First-principles data

rhombohedral Ni2FeSbO6 in R3, #146, transition: Curie by HSE06 fit to orders, Monte Carlo → Curie temperature from HSE06 energy mapping 166 K
orthorhombic NiRuTaO6 in Cmmm, #65, transition: Curie by HSE06 fit to orders, Monte Carlo → Curie temperature from HSE06 energy mapping 157 K